DFT results

GFN1-xTB (tight binding) run on B3AlP2As2 (Cm) finished: average volume per atom = 15 Å³/atom
MACE-MPA-0 (machine-learned potential) run on cubic perovskite GeTiO3 finished: formation energy = -2.1 eV/atom